Simulation summary

| Compound | Space group | System | Method | Remark | Result | lab value |
|---|---|---|---|---|---|---|
| In6GaN7 | R3 | +2.4% uniaxial strain along [1-100], other dimensions held | HSE06 | - | computed minimum vertical band gap 0.600 eV | - |
| CTe14 | R-3m | - | DD-r²SCANH | - | computed minimum vertical band gap 1.574 eV; median optical transition energy 3.251 eV | - |
| CH4N2Se | Pnma | using the CH4N2S cell parameters | DD-RSH-CAM | - | computed minimum vertical band gap 5.617 eV | - |
| CdHg3Zn4Te8 | P3m1 | - | LDA | doubtful: the gap is so narrow that the bands may be crossed or inverted | computed minimum vertical band gap 0.114 eV | - |
| Sn4TeS7 | P3m1 | -1.5% biaxial strain in the (0001) plane | r²SCAN+rVV10 | - | computed minimum vertical band gap 1.014 eV | - |
| C5H5BO4 | P21/c | +2.4% biaxial strain in the (001) plane, other dimensions held | DD-RSH-CAM | - | computed minimum vertical band gap 5.510 eV | - |
| Hg4ZnSeTe4 | I-4m2 | (001) in-plane biaxial strain of -2% | HSE06 | - | computed minimum vertical band gap 0.174 eV | - |
| SrTiO3 | Amm2 | using the BaTiO3 cell parameters | PBEsol | - | computed minimum vertical band gap 2.874 eV | unstrained SrTiO3 (cubic perovskite): smallest direct gap 3.75 eV (298 K, Gamma-Gamma) |
| BaBi2HfO6 | R3 | on the lattice of SrBi2HfO6 | HSE06 | - | computed minimum vertical band gap 4.133 eV; median optical transition energy 7.951 eV | - |
| GaSiO3 | P-31m | [1-100]–[0001] shear strain: +0.75% | PBEsol | - | computed minimum vertical band gap 3.746 eV | - |
| Cd2As2O7 | P-1 | using the Mg2As2O7 cell parameters | PBE0-1/3 | - | computed minimum vertical band gap 5.421 eV; median optical transition energy 13.42 eV | - |
| C2H14F4O5SZr | P-1 | - | DD-RSH-CAM | - | computed minimum vertical band gap 9.102 eV | - |
| Cs2AuBi | Cmcm | - | r2SCAN | - | computed minimum vertical band gap 1.143 eV | - |
| C22H18O2 | P-1 | at a pressure of 1 GPa | DD-r²SCANH | - | computed minimum vertical band gap 4.334 eV | - |
| MgZn2HgS4 | I-4 | - | TM | - | computed minimum vertical band gap 1.650 eV | - |
| COSe | R3m | - | HSE06+D3 | - | computed minimum vertical band gap 5.480 eV; harmonic average of the effective mass of holes over crystal directions 2.770 m0 | - |